First-principles data

formula & system & theory & remark & energy change on reactive adsorption of the gas-phase molecule (negative if exothermic) [eV] \\
\hline
TaCl$_{5}$ on amorphous InGaZnO$_{4}$ with 6.9 OH/nm² & coverage 0.86 per nm², reacted: split into TaCl4 (on In and O) and Cl (on Ga), 1 Ta-Cl bond opened & rev-vdW-DF2//r²SCAN+rVV10 & not checked against measurements; one small patch, and a learned potential made the glass; the surface is metastable, as it has a lower form; other products may be lower & -2.77 \\
AlMe3 adsorbed on fluorinated anatase TiO2(001), with 4.7 terminal F per nm² & coverage 0.78 per nm², reacted: split into AlCH3 (on F and O) and C2H6 (unbound), 2 Al-C bonds opened and 1 C-C bond formed & rev-vdW-DF2//r²SCAN+rVV10 & not checked against measurements; electrons probably enter the slab's conduction band, so it's sensitive to the cell and method; the real surface's reconstruction is left out; counts from the monomer, though the vapour can be largely dimers; other products may be lower & -2.76 \\
SiH3(NMe2) adsorbed on bare Ta(110) & coverage 0.81 per nm², reacted: split into SiC2H6N (on Ta) and 3 × H (on Ta), 2 Si-H and 1 C-H bonds opened & vdW-DF2 & the same calculation in r2SCAN+rVV10 missed its lab check; other products may be lower & -3.00 \\
AlCl3 adsorbed at the bare (001) face of monoclinic ZrO2 & coverage 0.93 per nm², reacted: split into AlCl2 (on O and Zr) and Cl (on Zr), 1 Al-Cl bond opened & HSE06-D3//r²SCAN+rVV10 & not checked against measurements; counts from the monomer, though the vapour can be largely dimers; the surface is metastable, as it has a lower form; other products may be lower & -5.35 \\
Hf(NMe2)4 adsorbed on hydroxylated monoclinic HfO2(-111), with 2.3 terminal OH and 2.3 bridging OH per nm² & coverage 0.76 per nm², reacted: split into HfC6H18N3 (on Hf and O) and C2H7N (with H from the surface, unbound), 1 Hf-N bond opened & HSE06-D3//r²SCAN+rVV10 & not checked against measurements; other products may be lower & -4.24 \\
SF$_{6}$ on bare CoSi$_{2}$(111) terminated by a Si-Co-Si trilayer & coverage 0.91 per nm², reacted: split into SF3 (on Co) and 3 × F (on Si), 3 S-F bonds opened & r²SCAN+rVV10 & not checked against measurements; other products may be lower & -5.48 \\
ZnEt2 adsorbed on bare Ge(100), with buckled dimers (p(2×2)) & coverage 0.78 per nm², reacted: split into ZnC2H5 (on Ge) and C2H5 (on Ge), 1 Zn-C bond opened & HSE06-D3//r²SCAN+rVV10 & the same calculation in r2SCAN+rVV10 missed its lab check; other products may be lower & -2.53 \\
ZnEt2 adsorbed on amorphous Al2O3 with 7.2 F per nm² & coverage 0.45 per nm², reacted: split into ZnC2H5 (on O) and C2H5 (on Al), 1 Zn-C bond opened & r²SCAN+rVV10 & not checked against measurements; one small patch, and a learned potential made the glass; the surface is metastable, as it has a lower form; other products may be lower & -1.70 \\
PH3 adsorbed on bare Co(0001) & coverage 1.19 per nm², reacted: split into PH2 (on Co) and H (on Co), 1 P-H bond opened & r²SCAN+rVV10 & this method missed its lab check; other products may be lower & -2.16 \\
CO adsorbate on dimerized Si$_{0.5}$Ge$_{0.5}$(100), 2×1 reconstruction, every dimer atom carrying exactly one H & coverage 0.82 per nm², reacted: its C on 1 Ge and 1 Si, inserted into a surface bond, and in the surface 1 Ge-Si bond opened & ωB97M-V//r²SCAN+rVV10 & not checked against measurements; one random arrangement of the alloy; other products may be lower & 0.19 \\
NO adsorbed on the α-cristobalite SiO$_{2}$ (101) surface with 2.4 OSiMe3 nm⁻² and 2.4 OH nm⁻² & coverage 0.61 per nm², reacted: CH3NO (with CH3 from the surface, on Si) & rev-vdW-DF2//r²SCAN+rVV10 & not checked against measurements; one of several forms of this termination; other products may be lower & -1.10 \\
hexafluoroacetylacetone (enol) adsorbed on fluorinated wurtzite ZnO(10-10), with 11.9 F per nm² & coverage 0.75 per nm², reacted: split into C5HO2F6 (on Zn) and H (on O), 1 O-H bond opened & RPBE-D3//r²SCAN+rVV10 & not checked against measurements; the surface is metastable, as it has a lower form; other products may be lower & -0.44 \\
NH2 adsorbed on Si(100)-(2×1), with one Cl on each dimer atom & coverage 0.85 per nm², reacted: its N on 2 Si, inserted into a surface bond, and in the surface 1 Si-Si bond opened & rev-vdW-DF2//r²SCAN+rVV10 & not checked against measurements; electrons probably enter the slab's conduction band, so it's sensitive to the cell and method; other products may be lower & -2.57 \\
AlMe2(OiPr) adsorbed on bare Rh(111) & coverage 1.01 per nm², reacted: split into AlC4H10O (on Rh) and CH3 (on Rh), 1 Al-C bond opened & vdW-DF2 & the same calculation in r2SCAN+rVV10 missed its lab check; counts from the monomer, though the vapour can be largely dimers; other products may be lower & -1.61 \\
RuO$_{4}$ on clean InP(110) & coverage 0.68 per nm², reacted: split into RuO3 (on In and P) and O (on In and P), 1 Ru-O bond opened & rev-vdW-DF2//r²SCAN+rVV10 & the same calculation in r2SCAN+rVV10 missed its lab check; other products may be lower & -3.61 \\
HCl on the bare rhenium (0001) surface & coverage 0.95 per nm², reacted: split into Cl (on Re) and H (on Re), 1 Cl-H bond opened & vdW-DF2 & the same calculation in r2SCAN+rVV10 missed its lab check; other products may be lower & -1.74 \\
SiH3N(CH3)2/Ir(111) (clean surface) & coverage 0.98 per nm², reacted: split into SiC2H6N (on Ir) and 3 × H (on Ir), 3 Si-H bonds opened & rev-vdW-DF2 & the same calculation in r2SCAN+rVV10 missed its lab check & -3.63 \\
ZnEt2 adsorbed on bare RuAl(110) & coverage 1.00 per nm², reacted: split into ZnC2H5 (on Ru) and C2H5 (on Ru), 1 Zn-C bond opened & r²SCAN+rVV10 & this method missed its lab check; other products may be lower & -2.79 \\
F$_{2}$ on clean TiN(100) & coverage 0.86 per nm², reacted: split into 2 × F (on Ti), 1 F-F bond opened & RPBE & the same calculation in r2SCAN+rVV10 missed its lab check & -8.14 \\
H$_{2}$S on clean ZrN(100) & coverage 0.73 per nm², reacted: split into SH (on Zr) and H (on Zr), 1 S-H bond opened & r²SCAN+rVV10 & this method missed its lab check; other products may be lower & -2.33 \\
Et2Zn on a clean Ti(0001) surface & coverage 0.84 per nm², reacted: split into ZnC2H5 (on Ti), C2H2 (on Ti) and 3 × H (on Ti), 1 Zn-C and 3 C-H bonds opened & vdW-DF2 & the same calculation in r2SCAN+rVV10 missed its lab check; other products may be lower & -4.26 \\
HCl adsorbed on β-Si3N4(10-10) with 4.5 NH2 and 4.5 NH per nm² & coverage 0.76 per nm², reacted: split into Cl (unbound) and H (on N), 1 Cl-H bond opened & HSE06-D3//r²SCAN+rVV10 & not checked against measurements; other products may be lower & -1.58 \\
Zr(NMe2)4 adsorbed on bare W(110) & coverage 0.88 per nm², reacted: split into ZrC8H23N4 (on W) and H (on W), 2 C-H bonds opened and 1 Zr-H bond formed & vdW-DF2 & the same calculation in r2SCAN+rVV10 missed its lab check; other products may be lower & -2.08 \\
distorted cubic TaN(100), bare, with adsorbed O$_{2}$ & coverage 0.65 per nm², reacted: split into 2 × O (on Ta), 1 O-O bond opened & r²SCAN+rVV10 & this method missed its lab check; the thin slab distorts; the surface is metastable, as it has a lower form; other products may be lower & -8.73 \\